Relaxed structures from a DFT study of a neutral As atom on N's site in H-covered AlN(0001); H on three top atoms in four

They can include metastable forms, forms that only their symmetry keeps from distorting, and reference structures, such as a clean host or a free molecule. Many lattices were held, and may come from another functional. Learned potentials proposed many of the starting structures, and made any amorphous part.

A slab (60 Al, 1 As, 3 B, 9 F, 18 H and 59 N atoms), relaxed in r2SCAN+rVV10 with the first 45 atoms held:
150
Lattice="10.7519 0 0 -5.3759 9.3114 0 0 0 27.5" pbc="T T F"
F 0.502 0.077 6
F 2.504 1.078 6
F 7.746 1.948 6
F 5.878 3.181 6
F 7.88 4.182 6
F 2.37 5.052 6
F 0.502 6.285 6
F 2.504 7.286 6
F -3.006 8.156 6
B 1.792 0 6.457
B 7.168 3.104 6.457
B 1.792 6.208 6.457
H 7.168 0 6.987
H -0.896 1.552 6.987
H 4.48 1.552 6.987
H 1.792 3.104 6.987
H -0.896 4.656 6.987
H 4.48 4.656 6.987
H -3.584 6.208 6.987
H -0.896 7.76 6.987
H 4.48 7.76 6.987
N 1.792 0 7.997
N 7.168 0 7.997
N -0.896 1.552 7.997
N 4.48 1.552 7.997
N 1.792 3.104 7.997
N 7.168 3.104 7.997
N -0.896 4.656 7.997
N 4.48 4.656 7.997
N -3.584 6.208 7.997
N 1.792 6.208 7.997
N -0.896 7.76 7.997
N 4.48 7.76 7.997
Al 3.584 0 8.585
Al 8.96 0 8.585
Al 0.896 1.552 8.585
Al 6.272 1.552 8.585
Al -1.792 3.104 8.585
Al 3.584 3.104 8.585
Al 0.896 4.656 8.585
Al 6.272 4.656 8.585
Al -1.792 6.208 8.585
Al 3.584 6.208 8.585
Al -4.48 7.76 8.585
Al 0.896 7.76 8.585
N 3.591 -0.001 10.474
N 8.96 0 10.462
N 6.267 1.543 10.473
N 0.893 1.558 10.471
N -1.781 3.102 10.47
N 3.583 3.101 10.466
N 0.893 4.65 10.469
N 6.268 4.663 10.472
N -1.789 6.209 10.462
N 3.589 6.209 10.47
N 0.891 7.766 10.471
N 6.268 7.756 10.469
Al 1.791 0.001 11.08
Al -0.892 1.55 11.096
Al 4.479 1.548 11.096
Al 1.785 3.105 11.093
Al 7.172 3.101 11.068
Al -0.893 4.654 11.092
Al 4.477 4.659 11.086
Al -3.582 6.214 11.087
Al 1.788 6.208 11.079
Al -0.893 7.761 11.098
Al 4.481 7.759 11.092
Al 1.794 9.307 11.093
N 1.793 0.003 12.971
N -0.889 1.543 12.975
N 4.477 1.548 12.987
N 1.786 3.108 12.971
N 7.175 3.098 12.953
N -0.896 4.657 12.967
N 4.472 4.657 12.963
N -3.575 6.219 12.959
N 1.782 6.21 12.966
N -0.895 7.761 12.981
N 4.479 7.761 12.967
N 1.801 9.307 12.971
Al 6.279 4.663 13.542
Al 6.287 1.545 13.562
Al 0.901 1.556 13.603
Al -1.781 3.099 13.577
Al 3.57 3.111 13.567
Al 0.89 4.659 13.601
Al -1.789 6.203 13.593
Al 3.573 6.217 13.578
Al 0.899 7.764 13.603
Al 6.268 7.761 13.588
Al -1.802 9.298 13.587
Al 3.589 9.307 13.605
N 6.28 4.668 15.396
N 6.271 1.542 15.457
N 0.916 1.562 15.483
N -1.78 3.088 15.45
N 3.577 3.097 15.46
N 0.886 4.656 15.48
N -1.784 6.202 15.467
N 3.564 6.21 15.45
N 0.895 7.781 15.483
N 6.264 7.764 15.464
N -1.795 9.306 15.504
N 3.59 9.302 15.483
Al 4.486 1.56 15.91
Al 7.165 3.123 16.012
Al 4.499 4.662 16.011
Al 7.185 0.007 16.145
Al -0.878 1.537 16.097
Al 1.79 3.122 16.144
Al -0.908 4.642 16.111
Al -3.584 6.207 16.078
Al 1.77 6.216 16.097
Al -0.886 7.734 16.111
Al 4.475 7.741 16.111
Al -3.611 9.307 16.112
N 7.172 3.149 17.834
N 4.518 4.681 17.833
N 7.165 6.202 17.93
N 7.225 0.026 18.015
N -0.847 1.521 17.965
N 1.787 3.166 18.014
N -0.95 4.606 18.002
N 1.741 6.233 17.966
N -0.9 7.723 17.984
N 4.465 7.687 18.002
N -3.613 9.289 17.984
Al 8.923 3.021 18.481
Al 6.27 4.651 18.538
Al 3.532 6.133 18.481
Al -1.885 9.151 18.569
Al 0.93 1.577 18.681
Al 0.823 4.694 18.688
Al -1.837 6.162 18.659
Al 6.256 7.698 18.66
Al 0.9 7.801 18.681
Al 3.655 9.267 18.687
Al 6.73 1.639 18.831
Al 3.432 3.543 18.829
As 4.512 1.606 19.689
H 8.111 2.14 19.846
H 3.175 4.989 19.845
H 6.195 4.522 20.13
H -1.866 6.25 20.242
H -4.406 7.717 20.242
H 0.939 1.59 20.266
H 0.723 4.651 20.267
H 0.908 7.814 20.266
H 3.668 9.16 20.266

A slab (60 Al, 1 As, 3 B, 9 F, 18 H and 59 N atoms), relaxed in r2SCAN+rVV10 with the first 45 atoms held:
150
Lattice="10.7519 0 0 -5.3759 9.3114 0 0 0 27.5" pbc="T T F"
F 0.502 0.077 6
F 2.504 1.078 6
F 7.746 1.948 6
F 5.878 3.181 6
F 7.88 4.182 6
F 2.37 5.052 6
F 0.502 6.285 6
F 2.504 7.286 6
F -3.006 8.156 6
B 1.792 0 6.457
B 7.168 3.104 6.457
B 1.792 6.208 6.457
H 7.168 0 6.987
H -0.896 1.552 6.987
H 4.48 1.552 6.987
H 1.792 3.104 6.987
H -0.896 4.656 6.987
H 4.48 4.656 6.987
H -3.584 6.208 6.987
H -0.896 7.76 6.987
H 4.48 7.76 6.987
N 1.792 0 7.997
N 7.168 0 7.997
N -0.896 1.552 7.997
N 4.48 1.552 7.997
N 1.792 3.104 7.997
N 7.168 3.104 7.997
N -0.896 4.656 7.997
N 4.48 4.656 7.997
N -3.584 6.208 7.997
N 1.792 6.208 7.997
N -0.896 7.76 7.997
N 4.48 7.76 7.997
Al 3.584 0 8.585
Al 8.96 0 8.585
Al 0.896 1.552 8.585
Al 6.272 1.552 8.585
Al -1.792 3.104 8.585
Al 3.584 3.104 8.585
Al 0.896 4.656 8.585
Al 6.272 4.656 8.585
Al -1.792 6.208 8.585
Al 3.584 6.208 8.585
Al -4.48 7.76 8.585
Al 0.896 7.76 8.585
N 3.59 0.002 10.468
N 8.964 0.003 10.463
N 6.263 1.547 10.47
N 0.896 1.565 10.472
N -1.781 3.104 10.468
N 3.576 3.104 10.466
N 0.896 4.642 10.472
N 6.263 4.66 10.47
N -1.788 6.204 10.463
N 3.59 6.205 10.468
N 0.892 7.76 10.47
N 6.269 7.758 10.47
Al 1.792 0.01 11.078
Al 7.166 -0.001 11.079
Al -0.886 1.558 11.095
Al 4.472 1.555 11.095
Al 1.79 3.103 11.121
Al 7.173 3.104 11.07
Al -0.886 4.649 11.095
Al 4.471 4.652 11.095
Al 1.792 6.197 11.078
Al 7.166 6.207 11.079
Al -0.898 7.766 11.089
Al 4.478 7.753 11.089
N -3.582 6.207 12.946
N 1.794 9.31 12.946
N 1.791 0.018 12.966
N -0.881 1.559 12.974
N 4.462 1.562 12.974
N 1.792 3.103 13.019
N 7.179 3.103 12.954
N -0.88 4.647 12.974
N 4.462 4.645 12.974
N 1.792 6.188 12.966
N -0.902 7.768 12.965
N 4.473 7.75 12.965
Al 6.262 1.55 13.546
Al 6.263 4.656 13.546
Al 0.904 7.75 13.549
Al -4.472 7.768 13.548
Al 3.576 0.009 13.598
Al 8.963 0.01 13.554
Al 0.897 1.552 13.639
Al -1.782 3.103 13.596
Al 3.581 3.103 13.642
Al 0.897 4.655 13.639
Al -1.789 6.197 13.554
Al 3.576 6.198 13.599
N 8.965 0.02 15.412
N 6.252 1.545 15.405
N 6.252 4.661 15.405
N -1.787 6.185 15.412
N 0.911 7.744 15.408
N -4.465 7.773 15.408
N 3.579 0.004 15.493
N -1.786 3.103 15.489
N 3.579 6.201 15.494
N 0.895 1.551 15.558
N 3.584 3.103 15.559
N 0.895 4.655 15.559
Al 7.167 -0.001 16.007
Al 7.13 3.103 15.991
Al 7.167 6.207 16.007
Al -0.877 7.724 15.997
Al 4.499 7.793 15.997
Al 4.51 1.538 16.128
Al 9.828 1.534 16.133
Al -0.924 4.671 16.134
Al 4.51 4.667 16.128
Al 1.787 6.239 16.131
Al -3.589 9.278 16.131
Al 1.791 3.103 16.2
N 7.167 0 17.827
N 7.073 3.103 17.82
N 7.166 6.206 17.827
N -0.851 7.679 17.831
N 4.524 7.835 17.832
N 4.58 1.452 18.04
N 9.72 1.515 18.045
N -1.033 4.689 18.046
N 4.58 4.75 18.04
N 1.824 6.342 18.044
N -3.551 9.174 18.043
Al 8.803 3.101 18.435
Al 3.655 6.329 18.409
Al -1.721 9.185 18.412
Al 6.432 1.512 18.624
Al 6.431 4.693 18.624
Al -1.91 6.321 18.629
Al 6.227 7.598 18.634
Al 0.852 7.919 18.631
Al 3.468 9.195 18.631
Al 0.62 1.075 18.845
Al 4.135 3.101 18.841
Al 0.618 5.13 18.847
As 1.793 3.103 18.871
H 7.47 1.643 19.932
H 7.465 4.566 19.935
H 5.236 3.101 20.049
H 5.63 6.77 19.953
H -2.323 7.247 19.952
H 3.052 8.278 19.958
H 0.253 8.748 19.95
H 0.08 0.127 20.058
H 0.082 6.073 20.065

A slab (60 Al, 1 As, 3 B, 9 F, 18 H and 59 N atoms), relaxed in r2SCAN+rVV10 with the first 45 atoms held:
150
Lattice="10.7519 0 0 -5.3759 9.3114 0 0 0 27.5" pbc="T T F"
F 0.502 0.077 6
F 2.504 1.078 6
F 7.746 1.948 6
F 5.878 3.181 6
F 7.88 4.182 6
F 2.37 5.052 6
F 0.502 6.285 6
F 2.504 7.286 6
F -3.006 8.156 6
B 1.792 0 6.457
B 7.168 3.104 6.457
B 1.792 6.208 6.457
H 7.168 0 6.987
H -0.896 1.552 6.987
H 4.48 1.552 6.987
H 1.792 3.104 6.987
H -0.896 4.656 6.987
H 4.48 4.656 6.987
H -3.584 6.208 6.987
H -0.896 7.76 6.987
H 4.48 7.76 6.987
N 1.792 0 7.997
N 7.168 0 7.997
N -0.896 1.552 7.997
N 4.48 1.552 7.997
N 1.792 3.104 7.997
N 7.168 3.104 7.997
N -0.896 4.656 7.997
N 4.48 4.656 7.997
N -3.584 6.208 7.997
N 1.792 6.208 7.997
N -0.896 7.76 7.997
N 4.48 7.76 7.997
Al 3.584 0 8.585
Al 8.96 0 8.585
Al 0.896 1.552 8.585
Al 6.272 1.552 8.585
Al -1.792 3.104 8.585
Al 3.584 3.104 8.585
Al 0.896 4.656 8.585
Al 6.272 4.656 8.585
Al -1.792 6.208 8.585
Al 3.584 6.208 8.585
Al -4.48 7.76 8.585
Al 0.896 7.76 8.585
N 8.961 0 10.471
N 0.881 1.545 10.463
N 6.284 1.543 10.462
N -1.785 3.104 10.477
N 3.584 3.104 10.478
N 0.882 4.662 10.463
N 6.284 4.664 10.462
N -1.791 6.208 10.47
N 3.585 6.223 10.461
N 0.892 7.763 10.479
N 6.268 7.756 10.479
N -1.791 9.296 10.461
Al 1.793 0.002 11.094
Al 4.5 1.515 11.051
Al 9.851 1.555 11.109
Al 1.75 3.104 11.052
Al 7.17 3.104 11.09
Al -0.901 4.654 11.109
Al 4.5 4.693 11.051
Al -3.582 6.214 11.103
Al 1.793 6.206 11.093
Al -0.894 7.758 11.108
Al 4.482 7.761 11.108
Al 1.794 9.305 11.103
N 4.505 1.504 12.905
N 1.738 3.104 12.906
N 4.505 4.704 12.905
N 1.801 0.016 12.997
N 9.844 1.557 12.996
N 7.157 3.104 12.993
N -0.908 4.652 12.996
N -3.58 6.221 12.983
N 1.801 6.192 12.996
N -0.892 7.757 12.993
N 4.484 7.763 12.993
N 1.796 9.298 12.983
Al 3.585 3.104 13.271
Al 3.595 0.002 13.628
Al 6.269 1.537 13.604
Al 0.889 1.565 13.619
Al 8.946 3.104 13.629
Al 0.889 4.643 13.619
Al 6.269 4.671 13.603
Al -1.795 6.21 13.605
Al 3.595 6.206 13.628
Al 0.903 7.747 13.613
Al -4.473 7.772 13.613
Al 3.581 9.309 13.605
N 0.803 1.527 15.514
N 6.345 1.486 15.491
As 3.562 3.104 15.518
N 8.93 3.104 15.547
N 0.803 4.682 15.514
N 6.345 4.723 15.49
N -1.797 6.214 15.481
N 3.602 6.292 15.544
N 0.908 7.732 15.501
N -4.468 7.787 15.501
N -1.774 9.228 15.544
N 3.579 9.306 15.482
Al 1.78 0.027 16.136
Al 9.798 1.512 16.127
Al 7.105 3.104 16.112
Al -0.954 4.696 16.127
Al 1.78 6.181 16.136
Al -3.544 6.259 16.146
Al -0.868 7.688 16.125
Al 4.507 7.831 16.125
Al 1.831 9.26 16.146
Al 4.658 1.311 16.259
Al 1.467 3.104 16.309
Al 4.659 4.897 16.259
N 1.772 0.009 18.045
N 9.824 1.543 18.032
N 7.116 3.104 18.003
N -0.928 4.666 18.032
N -3.59 6.221 18.005
N 1.772 6.199 18.045
N -0.897 7.725 18.018
N 4.479 7.794 18.017
N 1.786 9.299 18.005
N 4.51 1.482 18.141
N 1.694 3.104 18.143
N 4.51 4.726 18.141
Al 8.917 3.104 18.293
Al 3.563 6.258 18.395
Al -1.813 9.261 18.395
Al 3.55 3.104 18.698
Al -1.832 6.209 18.738
Al 6.267 7.742 18.722
Al 0.891 7.778 18.722
Al 3.543 9.31 18.736
Al 0.852 1.542 18.802
Al 6.315 1.522 18.779
Al 0.853 4.667 18.801
Al 6.315 4.686 18.779
H 6.477 1.575 20.348
H 3.578 3.104 20.284
H 6.478 4.633 20.348
H -1.824 6.276 20.315
H 6.245 7.702 20.302
H 0.865 7.817 20.302
H 3.553 9.242 20.314
H 0.794 1.435 20.375
H 0.796 4.773 20.374

A slab (60 Al, 1 As, 3 B, 9 F, 18 H and 59 N atoms), relaxed in r2SCAN+rVV10 with the first 45 atoms held:
150
Lattice="10.7519 0 0 -5.3759 9.3114 0 0 0 27.5" pbc="T T F"
F 0.502 0.077 6
F 2.504 1.078 6
F 7.746 1.948 6
F 5.878 3.181 6
F 7.88 4.182 6
F 2.37 5.052 6
F 0.502 6.285 6
F 2.504 7.286 6
F -3.006 8.156 6
B 1.792 0 6.457
B 7.168 3.104 6.457
B 1.792 6.208 6.457
H 7.168 0 6.987
H -0.896 1.552 6.987
H 4.48 1.552 6.987
H 1.792 3.104 6.987
H -0.896 4.656 6.987
H 4.48 4.656 6.987
H -3.584 6.208 6.987
H -0.896 7.76 6.987
H 4.48 7.76 6.987
N 1.792 0 7.997
N 7.168 0 7.997
N -0.896 1.552 7.997
N 4.48 1.552 7.997
N 1.792 3.104 7.997
N 7.168 3.104 7.997
N -0.896 4.656 7.997
N 4.48 4.656 7.997
N -3.584 6.208 7.997
N 1.792 6.208 7.997
N -0.896 7.76 7.997
N 4.48 7.76 7.997
Al 3.584 0 8.585
Al 8.96 0 8.585
Al 0.896 1.552 8.585
Al 6.272 1.552 8.585
Al -1.792 3.104 8.585
Al 3.584 3.104 8.585
Al 0.896 4.656 8.585
Al 6.272 4.656 8.585
Al -1.792 6.208 8.585
Al 3.584 6.208 8.585
Al -4.48 7.76 8.585
Al 0.896 7.76 8.585
N 3.592 0 10.486
N 8.959 0 10.471
N 6.283 1.548 10.463
N 0.882 1.57 10.462
N -1.784 3.104 10.475
N 3.579 3.118 10.456
N 0.893 4.648 10.478
N 6.268 4.663 10.478
N -1.797 6.194 10.456
N 3.591 6.208 10.475
N 6.258 7.741 10.462
N 0.906 7.764 10.463
Al 1.754 0 11.032
Al 7.164 0 11.107
Al 4.5 1.584 11.054
Al 9.85 1.555 11.106
Al 1.79 3.102 11.107
Al 7.172 3.108 11.088
Al -0.893 4.649 11.106
Al 4.482 4.663 11.106
Al -3.586 6.209 11.108
Al 1.796 6.203 11.088
Al -0.876 7.728 11.054
Al 4.475 7.756 11.106
N 1.743 0 12.9
N 4.502 1.594 12.913
N -0.874 7.718 12.913
N 7.15 0 12.996
N 9.844 1.55 12.989
N 1.801 3.089 12.996
N 7.171 3.113 12.979
N -0.892 4.649 12.989
N 4.484 4.663 12.989
N -3.575 6.223 12.996
N 1.795 6.198 12.98
N 4.468 7.762 12.989
Al 3.58 0 13.267
Al 8.943 0 13.612
Al 0.888 1.54 13.615
Al 6.267 1.566 13.614
Al 3.595 3.106 13.619
Al 8.957 3.104 13.609
Al 0.903 4.644 13.608
Al 6.279 4.668 13.608
Al -1.781 6.206 13.619
Al 3.581 6.208 13.609
Al 0.891 7.746 13.614
Al -4.488 7.772 13.615
As 3.582 0 15.543
N 8.926 0 15.494
N 0.809 1.576 15.503
N 6.335 1.615 15.502
N 8.958 3.104 15.507
N 3.604 3.191 15.505
N 0.911 4.628 15.492
N 6.287 4.684 15.492
N -1.772 6.121 15.505
N 3.582 6.208 15.507
N 0.959 7.697 15.502
N 6.185 7.736 15.503
Al 9.798 1.546 16.116
Al 7.189 3.156 16.117
Al -0.863 4.61 16.117
Al 4.513 4.702 16.117
Al 1.813 6.156 16.117
Al 4.422 7.766 16.116
Al 7.138 0 16.157
Al 1.805 3.079 16.158
Al -3.571 6.233 16.158
Al 1.445 0 16.285
Al 4.652 1.852 16.284
Al -0.724 7.461 16.284
N 7.147 0 18.017
N 9.84 1.543 18.011
N 1.799 3.088 18.019
N 7.165 3.121 18.011
N -0.882 4.648 18.012
N 4.493 4.664 18.011
N -3.577 6.224 18.018
N 1.789 6.191 18.011
N 4.465 7.769 18.011
N 1.711 0 18.148
Al 3.582 0 18.133
N 4.518 1.621 18.147
N -0.858 7.691 18.147
Al 8.959 3.104 18.34
Al 3.583 6.208 18.34
Al 8.926 0 18.717
Al 0.91 4.628 18.72
Al 6.286 4.683 18.719
Al 6.321 1.549 18.786
Al 0.872 1.597 18.786
Al 3.555 3.146 18.785
Al -1.821 6.166 18.785
Al 6.248 7.715 18.786
Al 0.945 7.763 18.786
H 6.25 4.619 20.295
H 0.875 4.692 20.296
H 3.623 9.31 20.294
H 6.475 1.57 20.356
H 0.773 1.719 20.357
H 3.497 3.289 20.356
H -1.879 6.023 20.356
H 6.152 7.592 20.357
H 1.099 7.741 20.356

A slab (60 Al, 1 As, 3 B, 9 F, 18 H and 59 N atoms), relaxed in r2SCAN+rVV10 with the first 45 atoms held:
150
Lattice="10.7519 0 0 -5.3759 9.3114 0 0 0 27.5" pbc="T T F"
F 0.502 0.077 6
F 2.504 1.078 6
F 7.746 1.948 6
F 5.878 3.181 6
F 7.88 4.182 6
F 2.37 5.052 6
F 0.502 6.285 6
F 2.504 7.286 6
F -3.006 8.156 6
B 1.792 0 6.457
B 7.168 3.104 6.457
B 1.792 6.208 6.457
H 7.168 0 6.987
H -0.896 1.552 6.987
H 4.48 1.552 6.987
H 1.792 3.104 6.987
H -0.896 4.656 6.987
H 4.48 4.656 6.987
H -3.584 6.208 6.987
H -0.896 7.76 6.987
H 4.48 7.76 6.987
N 1.792 0 7.997
N 7.168 0 7.997
N -0.896 1.552 7.997
N 4.48 1.552 7.997
N 1.792 3.104 7.997
N 7.168 3.104 7.997
N -0.896 4.656 7.997
N 4.48 4.656 7.997
N -3.584 6.208 7.997
N 1.792 6.208 7.997
N -0.896 7.76 7.997
N 4.48 7.76 7.997
Al 3.584 0 8.585
Al 8.96 0 8.585
Al 0.896 1.552 8.585
Al 6.272 1.552 8.585
Al -1.792 3.104 8.585
Al 3.584 3.104 8.585
Al 0.896 4.656 8.585
Al 6.272 4.656 8.585
Al -1.792 6.208 8.585
Al 3.584 6.208 8.585
Al -4.48 7.76 8.585
Al 0.896 7.76 8.585
N 6.31 1.545 10.433
N 3.565 3.139 10.427
N -1.804 9.274 10.431
N 8.971 0.003 10.473
N 0.907 1.556 10.494
N -1.774 3.1 10.478
N 6.262 4.65 10.492
N 0.891 4.659 10.48
N -1.798 6.201 10.475
N 3.585 6.214 10.478
N 6.267 7.744 10.482
N 0.885 7.776 10.494
Al 4.48 1.548 10.846
Al 7.179 0.003 11.117
Al -0.884 1.555 11.117
Al 1.789 3.116 11.118
Al 7.183 3.1 11.102
Al -0.895 4.653 11.105
Al 4.471 4.667 11.121
Al 1.789 6.217 11.099
Al 7.161 6.198 11.114
Al -0.906 7.755 11.125
Al 4.481 7.757 11.106
Al -3.582 9.298 11.107
N -0.871 1.555 13.012
N 7.265 3.137 13.005
N 1.719 3.169 13.007
N -0.897 4.654 12.992
N 4.461 4.755 13.015
N 1.784 6.231 13.003
N 7.156 6.184 13.005
N -0.918 7.666 13.022
N 4.478 7.758 12.992
N -3.651 9.246 13.013
N 1.887 9.279 13.006
As 4.473 1.542 13.073
Al 0.925 1.554 13.63
Al -1.727 3.118 13.644
Al 6.261 4.633 13.631
Al 0.854 4.708 13.627
Al -1.815 6.142 13.631
Al 3.562 6.272 13.644
Al 6.229 7.708 13.627
Al 0.887 7.783 13.63
Al 3.65 9.299 13.632
Al 6.598 1.552 13.747
Al 3.42 3.385 13.753
Al -1.957 9.027 13.793
N 8.979 0.001 15.516
N 0.907 1.558 15.518
N 6.27 4.65 15.521
N 0.89 4.672 15.514
N -1.798 6.192 15.516
N 6.263 7.746 15.514
N 0.898 7.771 15.518
N 6.357 1.556 15.592
N -1.774 3.11 15.557
N 3.546 3.178 15.596
N 3.581 6.226 15.557
N -1.83 9.246 15.673
Al -0.876 1.536 16.145
Al 4.502 1.588 16.062
Al 1.769 6.216 16.146
Al 1.766 3.119 16.21
Al 7.169 3.128 16.183
Al -0.879 4.678 16.155
Al 4.503 4.668 16.184
Al 7.167 6.204 16.175
Al -0.865 7.693 16.182
Al 4.493 7.784 16.156
Al -3.657 9.304 16.184
Al 1.819 9.296 16.208
N -0.89 1.546 18.037
N 4.494 1.574 17.973
N -0.884 4.669 18.046
N -3.579 6.216 18.03
N 1.785 6.209 18.038
N 4.488 7.776 18.046
N 1.763 0.006 18.066
N 1.777 3.107 18.056
N 7.172 3.122 18.069
N 4.496 4.668 18.069
N -0.875 7.737 18.064
N 1.803 9.3 18.055
Al 3.589 0.008 18.224
Al -1.78 3.108 18.351
Al 3.583 6.22 18.351
Al 6.271 1.535 18.721
Al 3.572 3.094 18.721
Al 8.946 0.008 18.76
Al 0.899 1.575 18.774
Al 0.91 4.647 18.761
Al 6.292 4.689 18.774
Al -1.813 6.208 18.761
Al -4.468 7.741 18.763
Al 0.915 7.774 18.773
H 8.98 0.019 20.338
H 6.223 1.532 20.301
H 3.593 3.049 20.301
H 0.904 4.683 20.339
H -1.82 6.175 20.339
H 6.26 7.718 20.341
H 0.845 1.579 20.351
H 6.293 4.691 20.352
H 0.945 7.732 20.35

A slab (60 Al, 1 As, 3 B, 9 F, 18 H and 59 N atoms), relaxed in r2SCAN+rVV10 with the first 45 atoms held:
150
Lattice="10.7519 0 0 -5.3759 9.3114 0 0 0 27.5" pbc="T T F"
F 0.502 0.077 6
F 2.504 1.078 6
F 7.746 1.948 6
F 5.878 3.181 6
F 7.88 4.182 6
F 2.37 5.052 6
F 0.502 6.285 6
F 2.504 7.286 6
F -3.006 8.156 6
B 1.792 0 6.457
B 7.168 3.104 6.457
B 1.792 6.208 6.457
H 7.168 0 6.987
H -0.896 1.552 6.987
H 4.48 1.552 6.987
H 1.792 3.104 6.987
H -0.896 4.656 6.987
H 4.48 4.656 6.987
H -3.584 6.208 6.987
H -0.896 7.76 6.987
H 4.48 7.76 6.987
N 1.792 0 7.997
N 7.168 0 7.997
N -0.896 1.552 7.997
N 4.48 1.552 7.997
N 1.792 3.104 7.997
N 7.168 3.104 7.997
N -0.896 4.656 7.997
N 4.48 4.656 7.997
N -3.584 6.208 7.997
N 1.792 6.208 7.997
N -0.896 7.76 7.997
N 4.48 7.76 7.997
Al 3.584 0 8.585
Al 8.96 0 8.585
Al 0.896 1.552 8.585
Al 6.272 1.552 8.585
Al -1.792 3.104 8.585
Al 3.584 3.104 8.585
Al 0.896 4.656 8.585
Al 6.272 4.656 8.585
Al -1.792 6.208 8.585
Al 3.584 6.208 8.585
Al -4.48 7.76 8.585
Al 0.896 7.76 8.585
N 0.868 1.522 10.432
N 3.626 3.104 10.426
N 0.869 4.687 10.432
N 3.584 0.012 10.492
N 6.276 1.549 10.481
N -1.773 3.105 10.492
N 6.276 4.659 10.481
N -1.794 6.218 10.474
N 3.584 6.196 10.492
N 6.259 7.747 10.482
N 0.883 7.772 10.481
N 3.582 9.302 10.475
Al 1.789 3.104 10.839
Al 7.165 0 11.103
Al 9.853 1.544 11.122
Al 4.49 1.554 11.122
Al 7.179 3.104 11.099
Al -0.899 4.665 11.122
Al 4.491 4.655 11.122
Al 1.782 6.216 11.104
Al 7.165 6.208 11.103
Al 4.474 7.747 11.118
Al -0.902 7.772 11.118
Al -3.593 9.304 11.104
N 7.169 0.001 12.986
N 4.57 1.519 13.018
N 9.78 1.491 13.017
N 7.198 3.105 13.006
N -0.972 4.718 13.017
N 4.57 4.691 13.018
N -3.583 6.209 12.986
N 1.776 6.304 13.008
N 4.464 7.735 13.015
N -0.912 7.786 13.015
N -3.6 9.217 13.008
As 1.794 3.105 13.06
Al 3.568 0.025 13.649
Al 6.339 1.539 13.628
Al -1.767 3.105 13.649
Al 6.339 4.671 13.628
Al -1.839 6.258 13.632
Al 6.253 7.697 13.628
Al 0.877 7.824 13.628
Al 3.537 9.263 13.633
Al 3.568 6.185 13.65
Al 0.738 1.276 13.754
Al 3.905 3.105 13.76
Al 0.737 4.935 13.755
N 6.289 1.55 15.516
N 6.289 4.661 15.516
N -1.804 6.223 15.518
N 6.266 7.745 15.516
N 0.89 7.778 15.516
N 3.572 9.3 15.518
N 3.577 0.012 15.567
N 0.858 1.487 15.604
N -1.781 3.105 15.566
N 3.661 3.105 15.608
N 0.858 4.724 15.604
N 3.578 6.199 15.567
Al 1.792 3.106 16.124
Al 7.15 3.105 16.142
Al -0.888 7.746 16.142
Al 4.489 7.776 16.142
Al 7.167 0.002 16.181
Al 9.837 1.518 16.187
Al 4.521 1.555 16.188
Al -0.915 4.693 16.187
Al 4.521 4.656 16.188
Al -3.584 6.209 16.18
Al 1.769 6.244 16.188
Al -3.606 9.279 16.188
N 7.167 0.002 18.035
N 1.791 3.106 17.999
N 7.15 3.106 18.033
N -3.585 6.21 18.034
N -0.888 7.746 18.033
N 4.489 7.777 18.033
N 4.496 1.546 18.077
N 9.841 1.544 18.076
N -0.91 4.668 18.076
N 4.496 4.665 18.077
N 1.79 6.227 18.077
N -3.586 9.296 18.077
Al 8.945 3.106 18.36
Al 3.591 6.222 18.359
Al -1.785 9.301 18.361
Al 0.91 1.579 18.737
Al 3.555 3.106 18.737
Al 0.91 4.633 18.737
Al 6.294 1.536 18.761
Al 6.294 4.676 18.76
Al -1.819 6.22 18.759
Al 6.276 7.733 18.761
Al 0.899 7.79 18.76
Al 3.557 9.303 18.76
H 0.913 1.584 20.317
H 6.345 1.566 20.339
H 3.548 3.105 20.317
H 0.915 4.628 20.318
H 6.346 4.646 20.339
H -1.82 6.28 20.338
H 6.225 7.703 20.339
H 0.846 7.82 20.339
H 3.558 9.242 20.338
